Calculated properties

Compound  Space group  Case  Functional  Remark  Result
CaY2InN  P4/mmm  -  r2SCAN+SOC  -  formation enthalpy -1.13 eV/atom
Pd3SeSTe4  Cm  -  DFT-PBEsol  -  density of states within about 0.4 eV of the Fermi energy 0.466 states/eV per atom
orthorhombic Bi1 Sc5 Te4  Immm, No. 71  (010) surface plane, film thickness 8.8 Å  DFT-PBEsol  -  density of states within about 0.2 eV of the Fermi energy 0.624 states/eV per atom
orthorhombic Ca3 Ga2 Ge2  Immm, No. 71  (010) surface plane, film thickness 4.4 Å  DFT (LDA)  doubtful: it includes the strain energy of another functional's geometry  specific surface energy 1.02 J/m²
orthorhombic Al₄CO₄ (aluminum tetraoxycarbide)  Cmc2₁, No. 36  (110) surface plane, film thickness 9.6 Å  rSCAN  -  electron affinity (EA) 3.93 eV
tetragonal Ag1 Hf1 Nb1  P4/nmm, No. 129  (100) surface plane, film thickness 6.8 Å  DFT-PBEsol  -  E_vac − EF 3.77 eV
cubic Mg2 Pd1 Sc1  F4̄3m, No. 216  (110) surface plane, film thickness 7.1 Å  DFT-PBEsol  -  specific surface energy 1.05 J/m²
tetragonal Fe1 Ni3  P4/nmm, No. 129  (100) surface plane, film thickness 6.1 Å  BLYP  -  E_vac − EF 3.85 eV
tetragonal Fe1 Pt2 Ti1  P4/mmm, No. 123  Ru on the Fe site (RuFe), substitution level 1/8  DFT (r2SCAN)  doubtful  density of states within about 0.4 eV of the Fermi energy 0.429 states/eV per atom; spin polarisation near the Fermi level -65.44 %; cell spin magnetic moment 15.05 μ_B; largest atomic spin magnetic moment 2.932 μ_B
tetragonal In1 La2 Rh2  P4/mbm, No. 127  -  r2SCAN+SOC  -  average volume per atom 23.4 Å3/atom
Pt3Pd13  Amm2  Zn substituting for Pd (site 2 of 7), 1 in 26  DFT-PBEsol  -  ΔE_sub -1.45 eV
NiPtAl2O8  Pmmm  -  DFT (r2SCAN)  -  Ni–neighbour distance averaged over the 6 closest atoms 1.864 Å
orthorhombic Hf2 In3 Mg1  Cmmm, No. 65  Al on the Mg site (AlMg), substitution level 1/6  DFT (r2SCAN)  -  density of states within about 0.4 eV of the Fermi energy 0.362 states/eV per atom
tetragonal zircon BiVO4  I41/amd  (100) surface, 3.7 Å film  HISS+SOC  -  electron affinity (EA) 3.88 eV
tetragonal Nb3 Ti4  I4/mmm, No. 139  (101) surface plane, film thickness 9.7 Å  r2SCAN+D3(BJ)  -  E_vac − EF 3.59 eV
LuCuIn  P-62m  -  MACE-MPA-0 (machine-learned potential)  doubtful: the cell is unstable against strain in DFT  elastic stiffness coefficient c44 57.44 GPa; ν_VRH 0.311; longitudinal sound velocity vl (polycrystalline) 3.631 km/s; shear sound speed (polycrystalline) 1.903 km/s; elastic Debye temperature θD 232.2 K
M'-lutetium tantalate  P2/c, No. 13  -  DFT (r2SCAN)  -  Lu–neighbour distance averaged over the 8 closest atoms 2.341 Å
Pb4SnSe4Te  R-3m  (11-20) surface, 4.3 Å film  DFT (r2SCAN)  -  ionization potential 4.83 eV
orthorhombic Al1 Ga3 La2 Rh4  C222, No. 21  Hg on the Ga site (HgGa) (5-fold site), substitution level 1/9  DFT (r2SCAN)  -  unit-cell edge length a 6.135 Å; b 6.165 Å; c-axis lattice parameter 10.06 Å; average distance from the dopant site to its 5 nearest neighbors 2.737 Å; relative variation of the volume per atom 1.133 %
orthorhombic Ca1 Ir1 Pt1 Si2  Cmme, No. 67  Ag on the Ir site (AgIr), substitution level 1/6  DFT (r2SCAN)  -  unit-cell edge length a 5.820 Å; b 5.845 Å; c-axis lattice parameter 10.07 Å; average distance from the dopant site to its 4 nearest neighbors 2.546 Å; relative variation of the volume per atom 0.891 %
orthorhombic Cu4 La2 Mg1 Si3  C222, No. 21  Zn on the Si site (ZnSi) (5-fold site), substitution level 1/9  DFT-PBEsol  -  density of states within about 0.4 eV of the Fermi energy 0.485 states/eV per atom
orthorhombic Ge1 Ru1 Ti1  Pnma, No. 62  -  optB88-vdW  -  density of states within about 0.4 eV of the Fermi energy 0.594 states/eV per atom
orthorhombic Au1 Ru2 Y5  Fmmm, No. 69  -  DFT (r2SCAN)  -  unit-cell edge length a 10.70 Å; b 10.73 Å; c-axis lattice parameter 13.52 Å
orthorhombic Sc₂S₃ (scandium(III) sulfide)  Fddd, No. 70  (010) surface plane, film thickness 5.1 Å  HISS  doubtful: it includes the strain energy of another functional's geometry  specific surface energy 0.53 J/m²
tetragonal Al2 Ca1 Ga2  P4/nmm, No. 129  -  WC  -  density of states within about 0.2 eV of the Fermi energy 0.217 states/eV per atom
tetragonal C1 Fe1 Y2 Zn1  P4/mmm, No. 123  neutral Y-on-Zn antisite (YZn), 30-atom supercell, elemental reference states  PET-OMat-S (machine-learned potential)  -  defect formation energy 2.16 eV
rhombohedral Ge3 Si2 Sn3  R3m, No. 160  -  DFT-PBEsol  -  density of states within about 0.4 eV of the Fermi energy 0.169 states/eV per atom
triclinic Ag4 Al7  P1, No. 1  neutral interstitial N (Nᵢ), supercell of 33 atoms, under aluminum-rich conditions  hybrid DFT (HSE06)  doubtful: it includes the strain energy of another functional's geometry  defect formation energy -0.44 eV
tetragonal Mo1 Nb5 Ti2  I4/mmm, No. 139  Ta on the Nb site (TaNb) (14-fold site), substitution level 1/20  hybrid DFT (HSE06)  -  ΔE_sub -0.03 eV
KTl2F7  Cmmm  -  vdW-DF2  doubtful  hole conductivity effective mass (directional harmonic mean) 2.333 m_e
La2Y2Ge2O  I4/mmm  -  DFT-PBEsol  doubtful: the average over energy may be far from the value at the Fermi level itself, and can even change the other way  density of states within about 0.4 eV of the Fermi energy 0.756 states/eV per atom
Zr2AuC  P63/mmc  neutral C vacancy, 32-atom cell  r2SCAN+SOC  -  density of states within about 0.4 eV of the Fermi energy 0.659 states/eV per atom